Calculated properties

r²SCAN+rVV10 with HSE06 band edges predicts that the WSi2N4/GaTe vdW heterojunction has a conduction band discontinuity ΔE_c (positive if higher in WSi2N4) of 0.540 eV. r²SCAN+rVV10 with HSE06 band edges gives the PbI2/In2Se3-tet vdW heterojunction a conduction band discontinuity ΔE_c (positive if higher in PbI2) of -0.274 eV. r²SCAN+rVV10 with HSE06 band edges predicts that the ZrS2/MoSe2 vdW heterojunction has a conduction band discontinuity ΔE_c (positive if higher in ZrS2) of -1.13 eV. r²SCAN+rVV10 with HSE06 band edges predicts that the PtTeSe/Mo0.25W0.75S2 vdW heterojunction has a conduction band discontinuity ΔE_c (positive if higher in PtTeSe) of -0.585 eV.